Computed values

formula, symmetry, case, functional, remark, formation energy from the elements [eV atom⁻¹], experiment
orthorhombic ordered Sn0.1Si0.4Ge0.5, Imm2, -, PET-MAD-S 1.6 (machine-learned potential), -, 0.04, -
trigonal RbScZnCl6, P312, -, HSE06 hybrid DFT, -, -1.96, -
trigonal SrCa2As2, P-3m1, -, DFT-LDA, -, -1.21, -
monoclinic TiTaNb2W4, C2/m, -, r2SCAN+SOC, -, -0.02, -
HfTaB4, Pmmm, -, DFT (PBEsol), -, -0.91, -
hexagonal CsTlY2Se4, P-6m2, -, r2SCAN meta-GGA, -, -1.83, -
monoclinic HfZrPtS6, Cm, -, rVV10, -, -1.24, -
monoclinic Mg3Te2S, Cm, -, rVV10, -, -0.98, -
tetragonal PtNiCoAl3, P4mm, -, r2SCAN meta-GGA, -, -0.72, -
hexagonal Fe3GaZn2, P6/mmm, -, DFT-LDA, not the ground state; doubtful: it includes the strain energy of another functional's geometry, 0.16, -
tetragonal Ta2Ni, I4/mmm, -, RPA@r2SCAN, -, -0.08, -
monoclinic Cd2Si2PSb2As, C2, -, HSE06 hybrid DFT, -, -0.08, -
cubic BaSrAlTaO6, F-43m, -, DFT (PBEsol), -, -3.17, -
Mo2RuIr5Al4, I4/mmm, -, r2SCAN meta-GGA, -, -0.75, -
monoclinic TaCoRh, C2/m, -, HSE06 hybrid DFT, -, -0.24, -
orthorhombic WCoIr, Imm2, -, DFT (PBEsol), -, -0.13, -
Heusler MnIr2Ga, -, -, DFT (PBEsol), -, -0.30, -
Mg2Zn2Se3Te, R3m, -, r2SCAN meta-GGA, -, -1.07, -
rhombohedral SrThCl6, R-3, -, PBEsol+SOC, doubtful: it includes the strain energy of another functional's geometry, -2.27, -
Y2Ni2In, Immm, -, r2SCAN meta-GGA, -, -0.51, -
CaLaAg2, Fm-3m, -, DFT-LDA, -, -0.30, -
tetragonal Hf2Si, I4/mcm, -, DFT (PBEsol), -, -0.80, formation enthalpy = -190 kJ/mol (298 K)
tetragonal Rh4NiPtAl6, I4/mmm, -, PET-OMat-S (machine-learned potential), -, -0.98, -
tetragonal YNi2Ga2C, P4/mmm, -, HSE06 hybrid DFT, -, -0.34, -
monoclinic Bi2TlO4F, C2/m, -, r2SCAN+D3(BJ)-ATM, -, -1.38, -
pyrochlore Y2Hf2O7, Fd-3m, -, SevenNet-l3i5 (machine-learned potential), -, -3.56, -
tetragonal Cs2GeCl5I, I4mm, -, DFT (PBEsol), -, -1.41, -
LuCuSn, P63mc, -, HSE06 hybrid DFT, -, -0.65, -
trigonal Hf4S3Se3Te2, P3m1, -, rVV10, -, -1.29, -
monoclinic P2S, P21/m, -, BEEF-vdW, -, -0.05, "P4S2 (phase not stated): formation enthalpy = -104 kJ/mol, or -0.1796 eV/atom (298 K)"
orthorhombic ordered Hf0.5Zr0.5B2, Pmma, superlattice with 2/2 periodicity, DFT (PBEsol), -, -1.08, -
Nb3Au, Pm-3n, -, DFT (PBEsol), -, -0.14, -